First-principles data

When the BiMoTi4 (010) surface in C2/m (5.1 Å film) is calculated with MACE-MPA-0 (machine-learned potential), the surface energy is 1.67 J/m².

When the GaCa2GeAs (010) surface in P21/m (8.3 Å film) is calculated with PBEsol, the ionization potential is 3.79 eV.

We ran PBEsol on S substituting for P in CoPSe in Pca21 (1 in 8) and found that its substitution energy is 0.48 eV.

When the Sn4Pt2Rh (10-11) surface in R-3m (3.6 Å film) is calculated with mBEEF (remark: doubtful: the k-mesh, or the interpolation on it, may be too coarse), the work function is 4.55 eV.

We ran SevenNet-0 (machine-learned potential) on Sc3TeSe in P21/m and found that its lowest optical phonon at the zone centre (negative if imaginary) is 42.21 cm⁻¹.

When the aluminum antimonide (100) surface in P42/mnm (15.0 Å film) is calculated with PBEsol+D3(BJ), the ionization potential is 4.98 eV. In the lab, AlSb (phase not stated) shows an ionisation energy of 5.22 eV (photothreshold).

When Ga7NP2As4 in P1 is calculated with r2SCAN, the lattice constant a is 3.857 Å, the lattice constant b is 6.660 Å and the lattice constant c is 11.48 Å.

We ran PBEsol on Sc_Zn^{0} (site 1 of 3) in Zn3IrSc4 in P4/mmm (32-atom cell, from the pure elements) and found that its formation energy is 1.95 eV.

We ran HSE06+D3 on NiMg2Br6 in C2/m and found that its theoretical band gap is 3.54 eV.

When Cd_Ga (site 2 of 4) in ordered GaSe0.75S0.25 in P-6m2 (12.5% Cd) is calculated with LDA (remark: doubtful), the net spin moment of the cell is 0.008 μB and the largest spin moment on one atom is 0.002 μB.

When the Cu2AgAu3 (101) surface in P4/mmm (10.9 Å film) is calculated with HSE06, the density of states within about 0.2 eV of the Fermi level is 0.241 states/eV per atom.

We ran LDA on AlInTe3 in R3m and found that its density of states within about 0.4 eV of the Fermi level is 0.372 states/eV per atom.

We ran PBEsol on Ag2SiSeTe2 in Cmc21 (remark: doubtful: the gap is so narrow that the bands may be inverted) and found that its hole mass (harmonic mean over directions) is 0.491 m_e.

When Sn_Zr in zirconium trisulfide in P21/m (1 in 8) is calculated with rVV10, the substitution energy is 4.65 eV.

When the SnCdPb2Te4 (110) surface in P4mm (6.3 Å film) is calculated with r2SCAN, the surface energy is 0.15 J/m².

We ran AM05 on Br_i^{0} in TlRbClBr in P4/mmm (32-atom cell, from the pure elements) (remark: doubtful: it includes the strain energy of another functional's geometry) and found that its formation energy is 0.35 eV.

When AlAg4 in C2/m is calculated with mBEEF, the density of states within about 0.4 eV of the Fermi level is 0.267 states/eV per atom.

We ran r2SCAN on Ba4PoI4 in C2/m and found that its lattice constant a is 16.17 Å, its lattice constant b is 5.005 Å and its lattice constant c is 12.18 Å.

When the Cu3Au-type Pd3Mn (111) surface (4.4 Å film) is calculated with r2SCAN (remark: doubtful), the density of states within about 0.2 eV of the Fermi level is 0.668 states/eV per atom and the spin polarisation near the Fermi level is -36.15 %.

We ran HSE06 on a 2D slab of ordered InTe0.25Se0.5S0.25 and found that its theoretical band gap is 2.19 eV.

We ran HSE06 on Ga_Pb in ZnPbSe2 in P63mc (1 in 8) and found that its theoretical widest gap near the Fermi level is 0.823 eV, its theoretical gap between filled and empty levels is 0.823 eV, its net spin moment of the cell is 1 μB and its largest spin moment on one atom is 0.298 μB.

When ZrTi5Fe4Cu2 in I4/mmm is calculated with PET-OMat-S (machine-learned potential), the formation energy is -0.24 eV per atom.

We ran HSE06 on YPdAu4 in R3m and found that its density of states within about 0.4 eV of the Fermi level is 0.367 states/eV per atom.

We ran HSE06 on the CdAg2SiSSe3 (010) surface in Cm (12.2 Å film) and found that its theoretical band gap is 1.96 eV.

We ran SOGGA on a thin (010)-oriented layer of CrMo (about 11 Å thick ({110} on the underlying cubic axes), with V for the outermost Cr) and found that its theoretical band gap is 0.00 eV.

We ran r2SCAN on the CuAg (100) surface in P4/nmm (7.1 Å film) and found that its surface energy is 1.35 J/m².

When Vac_Hf^{0} (site 2 of 2) in GaZnHf4N2 in P-6m2 (32-atom cell) is calculated with HSE12s, the density of states within about 0.4 eV of the Fermi level is 0.313 states/eV per atom.

We ran PET-OMAD-S (machine-learned potential) on the (100) surface of AgAl in P4/nmm (5.7 Å film) and found that its surface energy is 1.14 J/m².

When the strontium peroxide (010) surface in C2/c (7.6 Å film) is calculated with HISS, the theoretical band gap is 4.15 eV.

When Al2Ga3N2Sb2P in Cm is calculated with LDA, the density of states within about 0.4 eV of the Fermi level is 0.166 states/eV per atom.

We ran HSE06 on Vac_S^{0} (site 4 of 5) in ordered CdS0.625Te0.375 in Cm (32-atom cell) and found that its mean outward shift of the defect site's first shell of neighbours is -0.174 Å and its largest shift of a host atom is 0.775 Å.

We ran r2SCAN on Vac_Hf^{0} in TiHf2CN2 in P-3m1 (24-atom cell) and found that its density of states within about 0.4 eV of the Fermi level is 0.260 states/eV per atom.